First-principles data

- Ge4P5N3 [R3]: LDA (remark: doubtful: the cell and its end members may not have kept one structure) mixing energy relative to GeN2 and GeP2 in the Pa-3 structure 152.6 meV atom⁻¹